DFT results

| crystal | space group | case | method | remark | highest Γ-point phonon frequency [cm^-1] |
|---|---|---|---|---|---|
| AgMgPdSn | F-43m | on the lattice of LiMgPdSn | LDA | without LO-TO splitting | 252 |